| Crystal | Symmetry | System | Functional | Calculated energy gap [eV] | expt. |
|---|---|---|---|---|---|
| Cd<sub>2</sub>PI (11-20) surface | P3m1, No. 156 | d<sub>slab</sub> = 8.7 Å | GGA-PBEsol | 1.34 | - |
| CdHg<sub>2</sub>S<sub>3</sub> | Cmc2<sub>1</sub>, No. 36 | - | HSEsol | 0.88 | - |
| GeSi<sub>4</sub>C (010) surface | Cm, No. 8 | d<sub>slab</sub> = 3.6 Å | GGA-PBEsol | 0.80 | - |
| 6H-ZnS | P63mc | (10-10) surface, 11.1 Å film | HSE06@PBE | 2.00 | bulk ZnS (6H, P63mc): band gap = 3.84 eV |